DFT results

PBEsol run on D03 Fe3Ge, Bi atom occupying a Ge lattice site, 1 in every 8 substituted finished: substitution energy E_sub = 2.81 eV